When the H_i–La_Hf complex in monoclinic hafnium oxide in P21/c (charge -1, spin 1/2, about C1 symmetry, nucleus: Hf with 7 O at 2.05 to 2.26 Å, 3.46 Å from the atom with the most spin) is calculated with DFT-HSE06 (remark: hardly checked against measurements for such a metal; this charge is never the stable one; the orbital term is left out, and may be large; the isotropic part lacks core polarization), the A_iso(¹⁷⁷Hf) is 12.4 MHz and the axial part (A∥ − A_iso)/2 of the ¹⁷⁷Hf hyperfine tensor is -0.43 MHz.
We ran DD-RSH-CAM on the point defect Ru_Al in CuAu-I GaAlAs2 (ordered alloy) and found that its zero-phonon energy for electron capture at a centre of charge +1 is 1.22 eV, its relaxation energy E_rel (electron capture, initial charge +1) is 0.09 eV, its emission peak energy for radiative electron capture in charge state +1 is 1.13 eV and its spectral width of the emission at T = 300 K (e⁻ capture, initial q = +1) is 0.16 eV.
We ran DFT (LDA) on polar orthorhombic (Pca21) HfO2 with Y on 6.25% of the cation sites and Nb on 6.25% of the cation sites ((001) film at -2% biaxial strain, one quasi-random Hf28Y2Nb2O64 cell, single domain, axis 1 the long one and 3 along the polarization as counted from fluorite) (remark: not checked against measurements) and found that its elastic stiffness coefficient c11 (Voigt notation) is 478 GPa, its elastic stiffness coefficient c22 (Voigt notation) is 419 GPa, its elastic stiffness coefficient c33 (Voigt notation) is 427 GPa, its elastic stiffness coefficient c23 (Voigt notation) is 160 GPa, its elastic stiffness coefficient c13 (Voigt notation) is 160 GPa and its elastic stiffness coefficient c12 (Voigt notation) is 215 GPa.
When polar orthorhombic HfO2 (space group 29) with cation-site Pb at 9.38% and compensating O vacancies on 4.69% of the O sublattice (zero stress, one Hf29Pb3O61 special quasirandom structure (SQS)) is calculated with DFT-r2SCAN, the tr(ε^S)/3 (static, relative) is 23.9, the clamped static relative permittivity along a (long axis) is 21.4, the static dielectric constant along b at fixed strain is 23.5 and the static dielectric tensor component ε33 at fixed strain, with 3 along the polar axis c is 26.7.
When the Co monomer on a monolayer of Cu strained pseudomorphically to Ru(0001) is calculated with transition-state theory on PBEsol with r2SCAN+rVV10's prefactor (remark: not checked against measurements; the added element's arrangement is assumed; the prefactor is assumed, and may be tenfold off), the adatom-surface atom exchange rate per path at 25 °C is 8.6e+10 s⁻¹.
When the band of the bend of OH bonded to Hf and Zr (mixed with the Hf-O stretch of OH bonded to Hf and Zr; the 3rd highest in wavenumber of 3 such; one mode per cell) at the reacting site after the step O-H* + HfCl4 → O-HfCl3* + HCl on hydroxylated (-111) surface of monoclinic ZrO2 with 4.5 bridging OH groups per nm² (simulation cell of 1.3 nm²) is calculated with r2SCAN+rVV10 (remark: such values missed their lab check in r2SCAN+rVV10; the product may have lower forms), the ω_harm is 486 cm-1.
We ran HSE06 on r2SCAN geometries on an In atom (bonded to 5 O at 2.09 to 2.17 Å) in amorphous oxide of In and Ga in the atomic ratio 1:1 (quenched sample no. 1, free of defects) (remark: such values missed their lab check, which had only other elements; a learned potential made the glass) and found that its QCC C_Q for In-115 is 280 MHz.
When the reaction RhF6(g) + 3/2 SiH4(g) → Rh(s) + 3/2 SiF4(g) + 3 H2(g) is calculated with RPBE//rev-vdW-DF2 (remark: this method missed its lab check, putting depositions too far uphill), the electronic contribution to the reaction energy is -14.30 eV, the free energy change of the reaction at 200 °C, 1 bar of each gas is -15.36 eV, the free energy change of the reaction at 300 °C, 1 bar of each gas is -15.57 eV and the free energy change of the reaction at 400 °C, 1 bar of each gas is -15.79 eV.
When a C atom (in C2H6ClSi; bonded to 3 H and Si; one of 2 alike) of the adsorbed product of the step O-H* + SiMe3Cl → O-SiMe2Cl* + CH4 on amorphous SiO2 with 4.1 OH per nm² (coverage 0.69 per nm²) is calculated with r2SCAN+rVV10 (remark: one small patch, and a learned potential made the glass; the surface is metastable, as it has a lower form; the product may have lower forms), the interatomic distance between bonded C and H atoms is 1.09 Å, the interatomic distance between bonded C and Si atoms is 1.84 Å and the vertical offset Δz from the highest non-H atom of the pre-adsorption surface is 1.0 Å.
We ran r2SCAN+rVV10 on the etch step (*Si)2(*SiF)Si• + XeF2(g) → (*Si)2(*SiF)SiF + XeF(g) (the dangling bond taking F from XeF2) on F-terminated Si(100)-(2×1) (one F per dimer atom) (in-plane cell area of 1.18 nm²) and found that its length of the newly formed Si–F bond in the product is 1.60 Å.
We ran scalar-relativistic r2SCAN on a single gas-phase pair of neutral Ca and Sn atoms (lowest-energy electronic solution found) and found that its E_HOMO at R = 2 Å is -3.74 eV, its E_HOMO at R = 2.2 Å is -3.33 eV, its E_HOMO at R = 2.4 Å is -3.75 eV and its E_HOMO at R = 2.6 Å is -3.89 eV.
We ran DFT-HSE06 on a Si dangling bond (backed by three Si, a centre of the Pb family) near the interface of SiO2/Si(001) (model 2) (1.2 Å into the Si from interface 2, total charge 0, reaction: Si-H + H′2 → Si-H′ + HH′) (remark: one path at one site in one model; the reactants have a lower arrangement; this method missed its lab check) and found that its forward barrier height is 2.40 eV and its reaction energy, ΔE is -0.11 eV.